{"compound": "tetragonal TaNbCu3Al3", "space_group": "P4mm", "method": "DFT (LDA)", "heat of formation [eV/atom]": -0.06}
{"compound": "orthorhombic SrCaAu2", "space_group": "Amm2", "method": "SCAN", "remark": "doubtful: it includes the strain energy of another functional's geometry", "heat of formation [eV/atom]": -0.95}
{"compound": "tetragonal HfTiMoPt", "space_group": "I4/mmm", "method": "mBEEF", "heat of formation [eV/atom]": -0.69}
{"compound": "tetragonal Zn2SnO4", "space_group": "I-42m", "method": "GAM", "remark": "doubtful: it includes the strain energy of another functional's geometry", "heat of formation [eV/atom]": -1.24}
{"compound": "tetragonal AlYPd2", "space_group": "P4/mmm", "method": "TM", "heat of formation [eV/atom]": -0.75}
{"compound": "CaAlLaGa", "space_group": "F-43m", "method": "DFT-r2SCAN", "heat of formation [eV/atom]": -0.42}
{"compound": "orthorhombic ZnGeN2", "method": "DFT-HSE06", "heat of formation [eV/atom]": -0.26}
{"compound": "CsPbBr3", "space_group": "I4/mcm", "method": "SCAN+rVV10", "heat of formation [eV/atom]": -1.59}
{"compound": "monoclinic BaSrHfPtO6", "space_group": "Cm", "method": "DFT-r2SCAN", "heat of formation [eV/atom]": -2.69}
{"compound": "zincblende MgS", "measured": "MgS (niningerite, Fm-3m): formation enthalpy = -348 kJ/mol (298.15 K)", "method": "RPA@r2SCAN", "heat of formation [eV/atom]": -1.78}
{"compound": "rhombohedral WSiC2", "space_group": "R3m", "method": "DFT-HSE06", "remark": "doubtful: it includes the strain energy of another functional's geometry", "heat of formation [eV/atom]": 0.36}
{"compound": "tetragonal MoPtAl2", "space_group": "P4/mmm", "method": "DFT-HSE06", "heat of formation [eV/atom]": -0.66}
{"compound": "Ga5Al2NAs6", "space_group": "R3m", "method": "PET-OMAD-S+D3(BJ) (machine-learned potential)", "heat of formation [eV/atom]": -0.20}
{"compound": "tetragonal Au2AlBSe4", "space_group": "I-4", "method": "DFT-PBEsol", "heat of formation [eV/atom]": -0.18}
{"compound": "NbIrZn", "space_group": "P-62m", "method": "DFT-r2SCAN", "heat of formation [eV/atom]": -0.47}
{"compound": "tetragonal Rh3Si", "space_group": "P4/mmm", "method": "DFT-PBEsol", "heat of formation [eV/atom]": -0.42}